Simulation summary

crystal & space group & case & method & result \\
\hline
HfSc$_4$N$_5$ & #71 & - & DFT-r2SCAN & length of lattice vector a 3.183 angstrom; b-axis length 4.492 angstrom; unit-cell parameter c 15.93 angstrom; crystallographic density D$_x$ 6.246 g/cm3; average distance from each atom to its closest neighbor 2.231 angstrom; minimum atomic pair distance r$_{min}$ 2.223 angstrom \\
AlCuLu & #189 & - & DFT-r2SCAN & length of lattice vector a 7.002 angstrom; unit-cell parameter c 3.786 angstrom; crystallographic density D$_x$ 8.229 g/cm3; average distance from each atom to its closest neighbor 2.675 angstrom; minimum atomic pair distance r$_{min}$ 2.535 angstrom \\
Ga5AlP3As3 & P3m1 & - & DFT-r2SCAN & length of lattice vector a 3.934 angstrom; unit-cell parameter c 19.28 angstrom \\
Hf2ZrNi2Si3 & C2/m & Ag substituting for Ni (site 1 of 2), 1 in 12 & DFT-r2SCAN & length of lattice vector a 9.876 angstrom; b-axis length 3.852 angstrom; unit-cell parameter c 12.94 angstrom; mean distance between the dopant and its 4 nearest neighbours 2.464 angstrom; ΔV$_{atom}$/V$_{atom}$ 1.082 % \\
In$_5$N$_3$P$_2$ & #8 & substitutional Pb on the In site (site 3 of 5), 1 in 15 & DFT-r2SCAN & length of lattice vector a 6.553 angstrom; b-axis length 3.784 angstrom; unit-cell parameter c 15.87 angstrom; mean distance between the dopant and its 4 nearest neighbours 2.541 angstrom; ΔV$_{atom}$/V$_{atom}$ 1.160 % \\
SbTeI (antimony telluroiodide) & #12 & substitutional S on the Te site, 1 in 12 & r2SCAN+D3(BJ) & length of lattice vector a 13.83 angstrom; b-axis length 4.242 angstrom; unit-cell parameter c 9.371 angstrom; mean distance between the dopant and its 3 nearest neighbours 2.640 angstrom; ΔV$_{atom}$/V$_{atom}$ -0.878 % \\
BiAu$_5$S$_4$ & #2 & - & DFT-r2SCAN & length of lattice vector a 4.279 angstrom; b-axis length 7.665 angstrom; unit-cell parameter c 7.688 angstrom; crystallographic density D$_x$ 9.307 g/cm3; average distance from each atom to its closest neighbor 2.370 angstrom; minimum atomic pair distance r$_{min}$ 2.306 angstrom \\
Ga$_3$Pd$_4$Ge & #146 & substitutional Pb on the Ga site, 1 in 12 & DFT-r2SCAN & length of lattice vector a 7.057 angstrom; unit-cell parameter c 8.500 angstrom; mean distance between the dopant and its 13 nearest neighbours 2.956 angstrom; ΔV$_{atom}$/V$_{atom}$ 2.822 % \\
Ta7Cu6 & R-3m & Zr substituting for Ta (12-fold site), 1 in 28 & DFT-r2SCAN & length of lattice vector a 4.967 angstrom; unit-cell parameter c 27.32 angstrom; mean distance between the dopant and its 12 nearest neighbours 2.776 angstrom; ΔV$_{atom}$/V$_{atom}$ 0.472 % \\
Cu$_2$Yb & #141 & - & DFT-PBEsol & length of lattice vector a 5.179 angstrom; unit-cell parameter c 6.929 angstrom; crystallographic density D$_x$ 10.73 g/cm3; average distance from each atom to its closest neighbor 2.648 angstrom; average distance d$_{avg}$ from Yb to the 16 nearest atoms 3.016 angstrom \\
ZnGePAs & #24 & substitutional Si on the Ge site, 1 in 8 & DFT-r2SCAN & length of lattice vector a 5.531 angstrom; b-axis length 5.571 angstrom; unit-cell parameter c 10.92 angstrom; mean distance between the dopant and its 4 nearest neighbours 2.320 angstrom; ΔV$_{atom}$/V$_{atom}$ -0.619 % \\
SnTe & Pnma & Se substituting for Te, 6.25% Se & r2SCAN+rVV10 & length of lattice vector a 12.18 angstrom; b-axis length 4.391 angstrom; unit-cell parameter c 4.782 angstrom; mean distance between the dopant and its 3 nearest neighbours 2.778 angstrom; ΔV$_{atom}$/V$_{atom}$ -0.844 % \\